Mo2TlCsO8 (P-3m1, no. 164) | r2SCAN | field gradient Vzz (Cs) -5.50 ×10²¹ V/m² | field gradient's asymmetry (Cs) 0.00 | quadrupole coupling size (Cs) 0.456 MHz | highest NQR line (Cs) 0.098 MHz | field gradient Vzz (Tl) -4.90 ×10²¹ V/m² | field gradient's asymmetry (Tl) 0.00
Al5Ti (P6322, no. 182) | r2SCAN | permittivity at 633 nm (ε1) -4.5 | permittivity at 633 nm (ε2) 29
BaYAgTeSe2 (Cmcm) | r2SCAN+rVV10 | field gradient Vzz (Y) 2.77 ×10²¹ V/m² | field gradient's asymmetry (Y) 0.34 | field gradient Vzz (Te) -10.0 ×10²¹ V/m² | field gradient's asymmetry (Te) 0.57 | field gradient Vzz (Se) 10.4 ×10²¹ V/m² | field gradient's asymmetry (Se) 0.36
TiV6Ga (Amm2) | r2SCAN | volume 14 Å³ per atom